| Formula | Space group | System | Method | Remark | Result |
|---|---|---|---|---|---|
| Si–Si scission by HF(aq) in SiH3-SiH3 (Si cluster model) | - | 6 extra explicit H2O, [etchant] = 1 M, associative pathway | PBE0-D3(BJ)/SMD//B3LYP-D4 | this method missed its lab check | Gibbs free energy barrier at 25 °C (largest rise from the reactants or any preceding minimum) 102.7 kJ/mol; log10 of the per-bond transition state theory rate in s⁻¹ at 25 °C in 1 M etchant -5.2 |
| dissociation of adsorbed IrH(PF3)4 to adsorbed IrH(PF3)3 and PF3 on the Ir(111) surface with CO preadsorbed at a coverage of 5.6 nm⁻² | - | slab cell with a surface area of 1.61 nm² | r2SCAN+rVV10//rev-vdW-DF2 | the same calculation in rev-vdW-DF2 missed its lab check on clean surfaces' barriers; no saddle was found on the path | peak energy of the proposed pathway relative to the adsorbed products at infinite separation 3.87 eV; E_max(proposed path) − E(gas-phase reactant) -0.41 eV |
| amorphous ternary oxide containing indium and zinc in a mole ratio of 2 to 1 | - | O atom (neighbours In at 2.18 Å (which has 6 O), In at 2.18 Å (5 O), In at 2.19 Å (6 O), In at 2.30 Å (6 O)), pristine structure from quench run 1, 1 eV line broadening, absolute energy scale set by the measured peak of ZnO | r2SCAN with a full core hole | such values missed their lab check; a learned potential made the glass | oxygen K-edge photoabsorption onset (defined by σ reaching 0.25 Mb) 531.85 eV; normalized first moment of the O K-edge XAS spectrum over 528–548 eV 537.99 eV; X-ray absorption peak energy Ep (O K edge, 1st of 2 peaks) 533.7 eV; O K-edge NEXAFS peak energy (2nd peak out of 2) 538.1 eV |
| substitutional Hf on an In site near the amorphous HfO2/amorphous In3GaZn2O8 interface | - | 2.4 Å into the amorphous In3GaZn2O8 from interface 1, at a site bonded to 6 O, Fermi level at the VBM of amorphous In3GaZn2O8, against hcp Hf and tetragonal In | HISS | one site in one model; a hybrid's energy for a metal is a doubtful reference; not checked against measurements | defect formation energy E_f for q = +1 -8.72 eV |
| ordered Mg0.25Zn0.75Se | P-43m, #215 | potassium at an interstitial site, ordered phase of the alloy | r2SCAN with HSE06 band edges | a lower state may be missing; the carriers may be the host's own; a further charge may be stable | stable dopant charge state q (the only one) 1 e |
| ZrHCl3* → ZrCl3* + H* over the clean Al-terminated D023-ZrAl3(110) surface | - | - | RPBE//rev-vdW-DF2 | this method puts whole depositions too far uphill | reaction energy for separately adsorbed reactants and products 0.48 eV |
| formation of SiHClFSiF3 from SiF4 and SiHCl via gas-phase insertion | - | - | ωB97X-D3(BJ) | - | interatomic distance of the former Si–F bond in the product 3.21 Å; BO_Mayer(Si–F) of the broken bond in the product 0.00; Si-Si distance (new bond in the product) 2.33 Å; Si-Si Mayer bond order (new bond in the product) 0.90; length of the newly formed Si–F bond in the product 1.60 Å; Mayer bond order of the new Si-F bond in the product 1.13 |
| α-cristobalite SiO2(101) slab terminated by 4.9 single Si–OH groups per nm² of surface | - | etch step (*CH2)SiF(CH3)2 + H2O(g) → *CH3 + SiF(CH3)2(OH)(g) (H2O breaking the last Si-C back bond), A_cell = 1.63 nm² | RPBE//r2SCAN+rVV10 | r2SCAN+rVV10 missed its lab check on barriers | intrinsic activation barrier (referenced to the adsorbed reactants) 2.28 eV; ETS (relative to separated reactants) 1.97 eV; E(TS) − E(adsorbed products) 2.96 eV |